Within ωB97X-D3(BJ), the transition state of the gas-phase protolysis MoO2Cl2 + CH3CH(CH3)OH → MoO2(CH3CH(CH3)O)Cl + HCl (reaction path with 2S+1 = 1) is found to have a modulus of the imaginary frequency ω‡ of 721 cm⁻¹ and an overall charge on the first reactant's atoms by Hirshfeld (stockholder) partitioning of -0.10 e.
the Al(CH3)2Cl + CH3OH → Al(CH3O)(CH3)Cl + CH4 TS (protolysis, gas phase) (reaction path with 2S+1 = 1) was studied in ωB97X-D3(BJ), where its modulus of the imaginary frequency ω‡ equals 1323 cm⁻¹, its length of the extra aluminum-hydrogen bond connecting the two reaction partners equals 1.79 angstrom, its bond order (Mayer) of the additional Al···H bonding interaction between the reactants equals 0.15 and its overall charge on the first reactant's atoms by Hirshfeld (stockholder) partitioning equals -0.03 e.
Within ωB97X-D3(BJ), the transition state of the gas-phase oxidative addition Ir(acac)(cod) + SiH4 → IrH(SiH3)(acac)(cod) (singlet path; acac: acetylacetonate, cod: 1,5-cyclooctadiene) is found to have a modulus of the imaginary frequency ω‡ of 53 cm⁻¹ and an overall charge on the first reactant's atoms by Hirshfeld (stockholder) partitioning of 0.00 e.
Within ωB97X-D3(BJ), the transition state for the gas-phase ligand-exchange reaction Pt(CH2CHCH2)2 + Zn(C2H5)2 → Pt(CH2CHCH2)(C2H5) + Zn(CH2CHCH2)(C2H5) (reaction path with 2S+1 = 1) is found to have a modulus of the imaginary frequency ω‡ of 92 cm⁻¹, a length of the extra platinum-zinc bond connecting the two reaction partners of 2.47 angstrom, a bond order (Mayer) of the additional Pt···Zn bonding interaction between the reactants of 0.18, a length of the extra carbon-zinc bond connecting the two reaction partners of 2.84 angstrom, a bond order (Mayer) of the additional C···Zn bonding interaction between the reactants of 0.13 and an overall charge on the first reactant's atoms by Hirshfeld (stockholder) partitioning of 0.07 e.
the transition state for the gas-phase ligand-exchange reaction TiI4 + BCl3 → TiClI3 + BCl2I (singlet pathway, elementary step 1 of 2) was studied in ωB97X-D3(BJ), where its modulus of the imaginary frequency ω‡ equals 97 cm⁻¹ and its overall charge on the first reactant's atoms by Hirshfeld (stockholder) partitioning equals 0.04 e.
the activated complex through which H2O oxidatively adds to RhCl(PF3) in the gas phase to yield RhH(OH)Cl(PF3) (reaction path with 2S+1 = 1) was studied in ωB97X-D3(BJ), where its modulus of the imaginary frequency ω‡ equals 1038 cm⁻¹ and its overall charge on the first reactant's atoms by Hirshfeld (stockholder) partitioning equals 0.14 e.
Within ωB97X-D3(BJ), the transition state of the gas-phase ligand exchange RhCl(CO)2 + SiH(CH3)3 → RhH(CO)2 + SiCl(CH3)3 (singlet path, step 1 of 2) is found to have a modulus of the imaginary frequency ω‡ of 42 cm⁻¹, a length of the extra rhodium-silicon bond connecting the two reaction partners of 2.36 angstrom, a bond order (Mayer) of the additional Rh···Si bonding interaction between the reactants of 0.76 and an overall charge on the first reactant's atoms by Hirshfeld (stockholder) partitioning of -0.02 e.
the transition state of the gas-phase reaction Ru(C2H5)Cp(CO)2 + cyclo[CH2SiH2CH2SiH2] → Ru(CH2SiH2CH2SiH2CH2CH3)Cp(CO)2 (singlet path, step 2 of 2; second reactant: a molecular model of a carbosilane ring of two Si; surface modeled: a low-k organosilicate) was studied in ωB97X-D3(BJ), where its modulus of the imaginary frequency ω‡ equals 107 cm⁻¹ and its overall charge on the first reactant's atoms by Hirshfeld (stockholder) partitioning equals 0.18 e.
the transition state for HF + cyclo[NHSiH2NHSiH2] → NH2SiH2NHSiH2F in the gas phase (singlet path; second reactant: a molecular model of a silazane ring of two Si; surface modeled: silicon nitride) was studied in ωB97X-D3(BJ), where its modulus of the imaginary frequency ω‡ equals 754 cm⁻¹ and its overall charge on the first reactant's atoms by Hirshfeld (stockholder) partitioning equals -0.11 e.
Within ωB97X-D3(BJ), the transition state of the gas-phase oxidative addition Ir(C2H4)Cp + H2O → IrH(C2H4)Cp(OH) (singlet path) is found to have a modulus of the imaginary frequency ω‡ of 1251 cm⁻¹ and an overall charge on the first reactant's atoms by Hirshfeld (stockholder) partitioning of 0.10 e.
Within ωB97X-D3(BJ), the transition state of the gas-phase protolysis MoH2Cp2 + HCOOH → MoH2(HCOO)Cp + CpH (singlet path) is found to have a modulus of the imaginary frequency ω‡ of 239 cm⁻¹ and an overall charge on the first reactant's atoms by Hirshfeld (stockholder) partitioning of 0.53 e.
Within ωB97X-D3(BJ), the activated complex in the gas-phase conversion of Al(CH3)3 and B(OH)(OSiH3)2 into Al(OB(OSiH3)2)(CH3)2 and CH4 (singlet path; second reactant: a molecular model of boron's hydroxyl; surface modeled: silica) is found to have a modulus of the imaginary frequency ω‡ of 1214 cm⁻¹, a length of the extra aluminum-hydrogen bond connecting the two reaction partners of 1.82 angstrom, a bond order (Mayer) of the additional Al···H bonding interaction between the reactants of 0.16 and an overall charge on the first reactant's atoms by Hirshfeld (stockholder) partitioning of -0.01 e.